First-principles data

PtPdCo2 (110) surface in Pmmm, film 6.5 angstroms in thickness
functional: DFT (PBE)
electron work function: 5.05 eV

WCrAl10 in P312, zinc at the aluminum position (ZnAl) (site 2 of 5), 1 of 30 replaced
functional: DFT (PBE)
near-Fermi-level density of states (DOS, window half-width ≈ 0.4 eV): 0.277 states/eV per atom

GaAlNP (11-20) surface in P3m1, film 3.5 angstroms in thickness
functional: DFT-LDA
calculated energy gap: 2.31 eV

β-tin Si in I41/amd, (001) surface, 6.6 Å film
functional: DFT (PBEsol)
electron work function: 4.33 eV
measured: Si (Fd-3m): work function 4.85 eV (single crystal, (001) face, 2x1 reconstructed clean surface)

GeSi2N4 in Pm
functional: r²SCAN0
calculated largest eigenvalue gap in the neighborhood of the Fermi level: 6.208 eV
calculated ε(lowest unoccupied) − ε(highest occupied): 6.208 eV

CoNi3O4 in P2/m, copper at the cobalt position (CuCo), 1 of 4 replaced
functional: DFT (PBEsol)
substitutional energy: 0.27 eV

wurtzite ZnS in P63mc, (11-20) surface, 7.7 Å film
functional: DFT (PBE)
EA: 3.59 eV
measured: ZnS (zincblende, F-43m): electron affinity 3.9 eV

Ge2Si3 in C2/m
functional: r2SCAN meta-GGA
atomic volume: 21.1 Å^3/atom

CoTi (110) surface in Pm-3m, film 4.2 angstroms in thickness
functional: DFT (PBEsol)
remark: doubtful
avg. NN distance r_NN: 2.358 Å
film thickness t from the outermost nuclear positions: 2.134 Å
min. internuclear distance: 2.358 Å

InAs (001) surface in Pa-3, film 11.3 angstroms in thickness
functional: DFT (PBEsol)
EA: 4.44 eV
measured: InAs (zincblende, F-43m): electron affinity 4.92 eV (298 K)

2H-NbS2 in P63/mmc, sheet, 4 layers
functional: r2SCAN meta-GGA
electron work function: 6.23 eV

In4P2AsSb in R3m
functional: SevenNet-0 (machine-learned potential)
elastic stiffness c44: 13.20 GPa
Poisson's ratio ν_H in the Hill approximation: 0.336
estimated Vickers hardness (empirical correlation): 2.352 GPa

In3Sb3SeTe5S3 in Cm
functional: MACE-MPA-0+D3(BJ) (machine-learned potential)
Voigt–Reuss–Hill shear modulus: 13.09 GPa
Hill-averaged Young's modulus: 34.43 GPa
highest Γ-point phonon frequency of the simulation cell: 235.3 1/cm
mixing energy relative to In3Sb3SeTe8 and In3Sb3SeS8 in the Cm structure: 25.15 meV per atom
Poisson's ratio ν_H in the Hill approximation: 0.315
longitudinal wave velocity of the polycrystalline aggregate: 2.826 km s⁻¹

ZrTiC2 (010) surface in Pmmn, film 4.6 angstroms in thickness
functional: DFT (PBE)
avg. NN distance r_NN: 2.141 Å
film thickness t from the outermost nuclear positions: 2.288 Å
min. internuclear distance: 2.059 Å

Tl3AsSe3 (11-20) surface in R3m, film 4.9 angstroms in thickness
functional: DFT (PBEsol)
ionization energy: 4.58 eV

MgPbS2 (010) surface in Pmmn, film 14.2 angstroms in thickness
functional: DFT (PBEsol)
γ_surf: 0.23 J m-2

CsTlClI in P4mm, (110) surface, 17.1 Å film
functional: DFT (PBEsol)
avg. NN distance r_NN: 3.134 Å
film thickness t from the outermost nuclear positions: 13.69 Å
min. internuclear distance: 2.838 Å

CsCaI2Br in Pmmm, neutral iodine-on-bromine antisite (IBr), 30-atom supercell, referenced to the pure elements
functional: PET-OMAD-S (machine-learned potential)
energy of formation: 0.73 eV

ZnIn2Te4 in I-4, -1.6% biaxial strain in the (001) plane
functional: DFT (PBE)
cell length a: 6.149 Å
c-axis lattice parameter: 12.81 Å
measured: unstrained ZnIn2Te4 (defect chalcopyrite, I-4): a = 6.122, c = 12.24 Å (298 K)

Ga3Al2P3As2 in Cm, zinc at the gallium position (ZnGa) (next to 4 As), 1 of 9 replaced
functional: PBE+D3(BJ)
remark: doubtful: it includes the strain energy of another functional's geometry
substitutional energy: 0.82 eV

Hf2CN in P4/mmm
functional: DFT-LDA
polycrystalline transverse sound velocity: 3.957 km s⁻¹
Debye temperature Θ_D from the average sound velocity: 575.3 K

SnGeSeS in Pm
functional: r²SCAN+rVV10
Voigt–Reuss–Hill shear modulus: 20.84 GPa
Hill-averaged Young's modulus: 51.06 GPa
Poisson's ratio ν_H in the Hill approximation: 0.225

ScAl5N6 in C2/m, (010) surface, 4.4 Å film
functional: SevenNet-0+D3(BJ) (machine-learned potential)
γ_surf: 4.16 J m-2

NaSbO2 (001) surface in C2/c, film 10.9 angstroms in thickness
functional: TPSS
ionization energy: 4.72 eV